DFT results

compound; system; method; remark; result
interfacial H interstitial, TiSi(010) on Si(110); at a coverage of 1.59 × 10¹⁴ atoms cm⁻²; HSE06; "the contact is strongly strained; an idealized interface; the same calculation in r2SCAN failed its lab check"; "segregation energy (from the interior of Si) -1.98 eV; segregation energy (from the interior of TiSi) -0.53 eV; partition energy (inside TiSi less inside Si) -1.45 eV"
substitutional Sb on the Si site at the NiSi(010)/Si(001) interface; at a coverage of 1.69 × 10¹⁴ atoms cm⁻²; HSE06; "the reference site may not be converged; an idealized interface; the same calculation in r2SCAN failed its lab check"; "segregation energy (from the interior of Si) -0.86 eV; segregation energy (from the interior of NiSi) -1.04 eV; partition energy (inside NiSi less inside Si) 0.18 eV"
YSi in contact with Si (100), with As segregated at the interface; -; r²SCAN; -; interface energy 0.69 J/m²
orthorhombic Fe3Al2Si4 (010) grown on cubic CsPbF3 (100); -; r2SCAN+rVV10; -; "shortest distance across 1.72 Å; interface dipole -0.03 eV"
substitutional P on the Si site at the Sc3Si5(11-20)/Si(001) interface; at a coverage of 1.12 × 10¹⁴ atoms cm⁻²; HSE06; "an idealized interface; the same calculation in r2SCAN failed its lab check"; "electron barrier 0.23 eV; hole barrier 0.92 eV"
I-42d ZnSnSb2(100) on P-4m2 HgCdTe2(001) [zincblende (100)]; -; HSE06; not checked against measurements; "valence offset (film less substrate) 0.65 eV; conduction offset (film less substrate) 0.56 eV"
Zr5Pb3 on β-Ga2O3(-201); -; r²SCAN; -; interface energy -3.81 J/m²
WC-type ZrTe (11-20) grown on rhombohedral AgInO2 (11-20); -; r2SCAN+rVV10; this method failed a lab check: work of separation; work of separation 2.36 J/m²
cubic spinel ZnAl2S4 (110) grown on monoclinic MgWO4 (110); -; r2SCAN+rVV10; -; "work of separation 1.06 J/m²; shortest distance across 1.89 Å; interface dipole 0.68 eV"
TiCr2 on AlN(000-1); -; r²SCAN; -; interface energy 1.18 J/m²
Ir (001) coating on Sc2O3 (110); -; r2SCAN+rVV10 with HSE06 band edges; -; electron barrier 2.74 eV
Sb(0001) on Nb2O5(110) (B-type pentoxide structure); -; r2SCAN+rVV10; this method failed a lab check: a work of adhesion's change between two substrates; "work of separation 0.35 J/m²; work of adhesion (at most twice the metal's surface energy) 0.35 J/m²; contact angle 80 degrees"
cubic InAs (110) on top of chalcopyrite-type ZnSnSb2 (110); -; r2SCAN+rVV10 with dielectric-dependent hybrid r2SCAN band edges; not checked against measurements; "valence offset (film less substrate) -0.61 eV; conduction offset (film less substrate) -0.64 eV"
Fm-3m Cs2PbCl6(110) on P4/nmm LaOCl(001); -; r2SCAN+rVV10 with HSE06 band edges; -; "valence offset (film less substrate) -0.80 eV; conduction offset (film less substrate) -3.98 eV"
Sr5Si3 in contact with Si (100), with Er segregated at the interface; -; r2SCAN with HSE06 band edges; "this method failed its lab check; 4f levels left out"; "electron barrier 0.23 eV; hole barrier 0.89 eV"
ScTa on amorphous Al2O3; -; r²SCAN; "a learned potential made the glass; this method failed a lab check: effective work function on HfO₂"; effective work function 3.566 eV
amorphous Be0.9Si0.1O1.1 on top of 4H-SiC; -; r²SCAN; a learned potential made the glass; "insulator density 2.351 g/cm³; insulator's optical permittivity 2.562"
triclinic Te3SeO8 (001) grown on tetragonal InGaP2 (100) [zincblende (110)]; -; r2SCAN+rVV10; -; "work of separation 0.33 J/m²; shortest distance across 1.92 Å; interface dipole -0.52 eV"
crystalline Hf/amorphous HfSiO4 interface, with 4.5 interfacial O atoms per nm²; -; r2SCAN with HSE06 band edges; "a learned potential made the glass; doubtful"; hole barrier 4.775 eV
P-3m1 CaZn2As2(10-11) on Fm-3m NaCl(100); -; r2SCAN+rVV10 with HSE06 band edges; -; "valence offset (film less substrate) 4.21 eV; conduction offset (film less substrate) -1.26 eV"
HfMo2 on c-BN(110); -; r2SCAN with HSE06 band edges; this method failed its lab check; "electron barrier 3.00 eV; hole barrier 2.78 eV"
In0.625Al0.375As–GaAs0.25Sb0.75 heterointerface on a (001) InP substrate; -; HSE06 + spin-orbit coupling; -; "electron barrier from the first layer into the second 0.274 eV; hole barrier from the first layer into the second -0.789 eV; calculated first layer's gap 1.149 eV; calculated second layer's gap 0.634 eV"
Ag(001) on Ti-ended Ti2AlN(0001) (211 MAX structure); -; r2SCAN+rVV10; -; "work of separation 3.17 J/m²; work of adhesion (at most twice the metal's surface energy) 2.59 J/m²; contact angle 0 degrees; spacing 2.30 Å"
P63/mcm Sc5Si3(0001) on P-421m BaS3(101); -; r2SCAN+rVV10; this method failed a lab check: work of separation; work of separation 3.66 J/m²